Simulation summary

crystal, symmetry, case, theory, remark, smallest-magnitude principal value of the ¹⁷⁷Hf hyperfine tensor [MHz], principal component of A(¹⁷⁷Hf) with the second-largest magnitude [MHz], hafnium-177 hyperfine interaction tensor eigenvalue farthest from zero [MHz]
monoclinic HfO2, No. 14, "substitutional Au on the Hf site, charge 0, spin 1/2, about C1 symmetry, nucleus: Hf with 7 O at 2.07 to 2.16 Å, 2.07 Å from the atom with the most spin", HSE06, this charge is never the stable one; the isotropic part lacks core polarization, -22.5, -24.2, -24.7